First-principles data

a Si dangling bond (backed by two C and one O) with added H near the interface of SiO2 on 3C-SiC(001), 0.7 Å into the 3C-SiC from interface 1 | HISS (remark: one site in one model; a lower structure may be missing; the same calculation in HSE06 missed its lab check) | dissociation energy for release of a free H atom, defect charge q = 0 in both initial and final states: 3.87 eV | binding energy (positive if bound) relative to a free H atom (Fermi level at the VBM of 3C-SiC): 2.17 eV | binding energy (positive if bound) relative to a free H atom (Fermi level at mid-gap of 3C-SiC): 3.54 eV | binding energy (positive if bound) relative to a free H atom (Fermi level at the CBM of 3C-SiC): 3.87 eV
C_O with added H near the a-Al₂O₃/a-InGa₃Zn₂O₈ interface, depth in a-InGa₃Zn₂O₈ = 1.8 Å, relative to interface 1 | HISS (remark: one site in one model; includes a wider rearrangement of the stack; an unsure charge correction; its depth differs with its charge; the passivant doesn't stay bonded at the defect; not checked against measurements) | binding energy of H relative to a free H atom (positive if bound), Fermi level at the VBM of amorphous InGa₃Zn₂O₈: 5.44 eV | hydrogen binding energy (positive when bound, relative to the free atom) for a midgap Fermi level in amorphous InGa₃Zn₂O₈: 3.54 eV
P replacing one Si atom near the interface of the Si₃N₄/Si(001) stack after H addition, 9.3 Å from interface 1 on the Si side | HSE (remark: one site in one model; the passivant doesn't stay bonded at the defect; not checked against measurements) | H detachment energy to a free atom (electron chemical potential at the Si valence band top, positive if bound): 1.04 eV
defect complex of an oxygen vacancy and an added hydrogen atom near the a-HfO₂/a-SiO₂ heterointerface, depth in a-SiO₂ = 1.5 Å, relative to interface 1 | HSE (remark: one site in one model; not checked against measurements) | dissociation energy for release of a free H atom, defect charge q = +1 in both initial and final states: 4.02 eV | dissociation energy for release of a free H atom, defect charge q = 0 in both initial and final states: 2.17 eV | hydrogen binding energy (positive when bound, relative to the free atom) for a midgap Fermi level in amorphous HfO₂: 2.90 eV
N_O with added H near the a-Al₂O₃/a-InGaZnO₄ interface, depth in a-InGaZnO₄ = 6.6 Å, relative to interface 2 | HSE (remark: one site in one model; the passivant doesn't stay bonded at the defect; includes a wider rearrangement of the stack; not checked against measurements) | dissociation energy for release of a free H atom, defect charge q = 0 in both initial and final states: 4.91 eV